Calculated properties

r²SCAN run on A-La₂O₃, Al_La–Al_La complex, charge 0, atom: Al with 4 O at 1.77 to 1.86 Å and 1 Al at 2.65 Å, part of the defect finished: Al Bader charge q (ground state) = 2.45 e
r2SCAN on r2SCAN+rVV10 geometries run on hydroxylated (001) face of anatase-phase TiO₂ bearing 4.7 terminal OH groups per square nanometer, Al atom (in AlCl2; bonded to 2 Cl, and to 2 O of the surface) of the adsorbed product of the step O-H* + AlCl3 → O-AlCl2* + HCl, adsorbed at a surface density of 0.78 × 10¹⁴ per cm² (remark: the real surface's full reconstruction is left out; the product may have lower forms) finished: ground-state QTAIM charge of Al = 2.44 e, atoms-in-molecules (AIM) charge on Al with the core vacancy present and its charge counted = 2.78 e, gain in QTAIM electron population of the adsorbate due to the core hole (exaggerates the charge transfer) = 0.28
r²SCAN run on wurtzite AlN in P63mc, Ge on Al's site next to Si on Al's site, charge 0 finished: ⟨q_Bader⟩ over 2 Al atoms at 3.4 Å from the defect centre = 2.41 e, Bader partial charge q on one aluminum atom lying 3.5 Å from the defect center = 2.43 e, ⟨q_Bader⟩ over 2 N atoms at 4.0 Å from the defect centre = -2.40 e, ⟨q_Bader⟩ over 4 Al atoms at 4.1 Å from the defect centre = 2.41 e, ⟨q_Bader⟩ over 2 Al atoms at 4.4 Å from the defect centre = 2.42 e
r²SCAN run on monoclinic ZrO₂ in P2₁/c, Sr_Zr–Al_Zr complex, charge -3, atom: Al with 6 O at 1.81 to 2.17 Å, part of the defect finished: Al Bader charge q (ground state) = 2.52 e
r²SCAN run on sapphire (Al₂O₃), La_Al–Ga_Al complex, charge state -2 finished: Bader partial charge q on one aluminum atom lying 4.1 Å from the defect center = 2.52 e, Bader partial charge q on one oxygen atom lying 4.1 Å from the defect center = -1.64 e
r2SCAN on r2SCAN+rVV10 geometries run on clean Ir(111) surface, Al atom (in C2H6Al; bonded to 2 C, and to 3 Ir of the surface) of the adsorbed product of the step AlHMe2 → AlMe2* + H*, adsorbed at a surface density of 0.98 × 10¹⁴ per cm² (remark: the product may have lower forms) finished: ground-state QTAIM charge of Al = 2.15 e, atoms-in-molecules (AIM) charge on Al with the core vacancy present and its charge counted = 1.53 e, gain in QTAIM electron population of the adsorbate due to the core hole (exaggerates the charge transfer) = 1.41